Formula	Symmetry	System	Functional	Remark	Result
gas-phase EI fragmentation pathway Ru(CO)(N₂) + e⁻ → [Ru(N₂)]⁺ + CO + 2e⁻	-	-	r²SCAN-D4//ωB97X-D3(BJ)	not checked against measurements	thermochemical threshold Eth(0 K) 10.01 eV
BaNi₂P₄	Immm	structure optimized with r2SCAN, axes chosen so that c > b > a	r²SCAN + spin-orbit coupling	-	resistivity–mean free path product for transport along a, constant-λ approximation 28.7 ×10⁻¹⁶ Ω m²; ρ₀λ product along b (constant mean free path approximation) 17.2 ×10⁻¹⁶ Ω m²; (ρ₀λ)_c, constant mean free path 26.2 ×10⁻¹⁶ Ω m²; ratio λ/⟨σ⟩ of mean free path to direction-averaged conductivity (constant λ) 22.9 ×10⁻¹⁶ Ω m²
gas-phase reaction of Co(CO)₃ with NH₃ giving the oxidative-addition product CoH(NH₂)(CO)₃	-	-	ωB97X-D3(BJ)	-	doublet TS entropy relative to isolated reactants (T = 298 K, p = 1 bar) -132.7 J/(mol K); zero-point energy correction to the activation enthalpy from separated reactants (doublet pathway) -3.9 kJ mol⁻¹
wurtzite GaN with Zn on 25% of the cation sites and Ti on 25% of the cation sites	-	stress-free, one quasi-random Ga24Zn12Ti12N48 cell, uniform polarization reversal through the layered hexagonal structure	DFT-LDA	the same calculation in r2SCAN+rVV10 missed its lab check; real films switch at far lower fields	intrinsic coercive field for forward switching, from the steepest slope of the energy path 20.9 MV/cm; intrinsic switching field from the maximum slope of the energy path, backward 19.5 MV/cm
sapphire (Al₂O₃)	-	aluminum vacancy adjacent to the hydrogen interstitial (V_Al–Hᵢ), charge -1, spin 1/2, about C1 symmetry, nucleus: H with 1 O at 0.98 Å, part of the defect, 2.49 Å from the atom with the most spin	r²SCAN on HSE06 geometries	-	isotropic hyperfine constant a of the ¹H nucleus 0.02 MHz; T(¹H) (A∥ = A_iso + 2T) 4.07 MHz; N↑ − N↓ in the atom's Voronoi cell 0.002 electrons
decomposition of CH₃O* into HCHO* and H* over Ni/Si-terminated NiSi(010) (lattice constants ordered b < a < c)	-	-	optB88-vdW//rev-vdW-DF2	the same calculation in rev-vdW-DF2 missed its lab check	activation energy from the adsorbed reactant 1.25 eV
amorphous SiO2 of ordinary density, built by bond switching	-	one H2 molecule, at one cell's lowest site, centred 3.06 Å from the nearest atom of the undisturbed glass, closest contact H to O 2.77 Å	PBE0-D3(BJ) on r²SCAN+rVV10 geometries	not checked against measurements; the glass is a bond-switching model	energy of solution from the gas phase (negative if energetically favourable) -0.15 eV
alpha-Ge	-	argon interstitial (Arᵢ), Δμi = 0 for all elements, relative to the elemental phases	r²SCAN with HSE06 band edges	an unsure finite-size correction; a lower state may be missing; not checked against measurements	defect formation energy with EF halfway between the VBM and CBM 5.18 eV; stable charge state q at midgap EF 0.00 e
clean Si(100)-p(2×2) with buckled dimers	-	surface Si atom (bonded to 3 Si, and to Si of the adsorbate; 0.3 Å below the adsorbate-free surface's top heavy atom) beside intact adsorbed Si2Cl6, adsorbed at an areal density of 0.85/nm²	r²SCAN+rVV10	at best metastable, as a reacted form is lower	smallest bonded Si–Si distance 2.35 Å; upper end of the Si–Si bond-length range 2.40 Å; length of the Si–Si bond to the adsorbate 2.35 Å
gas-phase reaction Zr(NHMe)4 → ZrH(NHMe)3 + HN=CH2	-	-	CCSD(T)//ωB97M-V	not checked against measurements; the saddle lies below the separated products	one-step enthalpy of the transition state relative to the reactants at 298 K 165.1 kJ mol⁻¹
otherwise H-covered Si(001)-2×1	-	reaction Si3H8(g) → Si2H5* + SiH3* (dissociative adsorption; Si2H5 goes to the Ge atom and SiH3 to the Si atom) at the two atoms of one dimer (bare Si and bare Ge), 2.36 nm² cell	ωB97M-V//r²SCAN+rVV10	r2SCAN+rVV10 missed its lab check on barriers	activation energy from the adsorbed state 0.37 eV; transition state energy with respect to the isolated reactants -0.39 eV; reverse barrier height Eb,rev 2.33 eV; overall reaction barrier, maximum energy rise from any state to a subsequent state 0.37 eV
decomposition of adsorbed MoO(C₆H₆) to adsorbed MoO and adsorbed C₆H₆ on the Mo(321) surface	-	-	optB88-vdW//rev-vdW-DF2	the same calculation in rev-vdW-DF2 missed its lab check; no saddle was found on the path	E_max(proposed path) − E(adsorbed reactant) 0.33 eV
gas-phase dissociative ionization e⁻ + SiCl3(OiPr) → SiCl2(OiPr) + Cl⁺ + 2 e⁻	-	-	B2GP-PLYP-D3(BJ)//ωB97X-D3(BJ)	not checked against measurements	thermochemical threshold Eth(0 K) 17.64 eV
a-In–Ga–Zn–O with cation ratio In:Ga:Zn = 4:2:3	-	O atom (bonded to 2 In and 2 Zn; 3.78 Å from the defect) at interstitial H (charge -1; as a hydroxyl; nearest metals Zn at 2.3 Å, Ga at 2.3 Å, Zn at 2.6 Å, Zn at 2.7 Å and In at 2.7 Å)	LAK on r²SCAN geometries	such values missed their lab check; a learned potential made the glass; metals trap two of the electrons, and in HSE06 such forms are almost never as stable as charge +1	¹⁷O C_Q 1.24 MHz
hydroxylated m-HfO₂(001) slab with 7.6 bridge-bonded OH per nm² of surface	-	O atom (in C6H17HfN2O; bonded to H and Hf, and to Hf of the surface) of the adsorbed product of the step O-Hf(NEtMe)3* + H2O → O-Hf(NEtMe)2(OH)* + HNEtMe (earlier: Hf(NEtMe)4 binds at O-H and loses NEtMe as HNEtMe), adsorbed at an areal density of 0.95/nm²	PBEsol ΔSCF on r²SCAN+rVV10 geometries	not checked against measurements; the product may have lower forms	O 1s core-level shift with respect to O bound to 2 H atoms in gaseous H₂O -3.00 eV
Pca2₁ HfO₂ with 18.8% Ga on cation sites, compensated by vacancies on 4.69% of O sites	-	zero pressure, one Hf₂₆Ga₆O₆₁ SQS	DFT-LDA	not checked against measurements	cell parameter a 5.149 Å; b lattice parameter 4.952 Å; c-axis lattice constant 4.992 Å